With r2SCAN+rVV10, we obtain for an unsupported (100) nanosheet comprising 6 cationic layers of m-Hf0.5Zr0.5O2 (P21/c) (alternating planes of hafnium and zirconium, oxygen atoms added as peroxide, 2 on each face per 27 Å² cell) (remark: not checked against measurements; rough) a singlet-to-triplet excitation energy of 3.2 eV. With r2SCAN+rVV10, we obtain for a free-standing (101) film of 8 cation layers cut from polar orthorhombic (Pca21) HfO2 (polar axis c, with 3 × (O added as a peroxide) on each face per 36 Å² cell) (remark: not checked against measurements; only metastable; rough) a singlet-to-triplet excitation energy of 3.3 eV. With r2SCAN+rVV10, we obtain for a cubic MgO (210) slab model (rock salt, Fm-3m, 14 cation layers, no substrate) (without adsorbed species) (remark: not checked against measurements; rough) a singlet-to-triplet excitation energy of 4.6 eV. With r2SCAN+rVV10, we obtain for a free-standing (001) film of 6 cation layers cut from polar orthorhombic (Pca21) ZrO2 (polar axis c, with 2 NH3 taken up on each face per 27 Å² cell, faces named by its polarization as cut) (remark: not checked against measurements; the film left that phase as it relaxed, and what it became depends on the search; rough) a singlet-to-triplet excitation energy of 4.2 eV.